{"compound": "reaction Ru(PhEt)(chd)* → Ru(chd)* + PhEt* on Ru(10-15)", "system": "PhEt: ethylbenzene, chd: 1,3-cyclohexadiene", "method": "optB88-vdW//rev-vdW-DF2", "remark": "the same calculation in rev-vdW-DF2 missed its lab check; the barrier may be too low, as DFT didn't follow the whole path", "Ea,app (from the gas-phase reactant) [eV]": -5.30}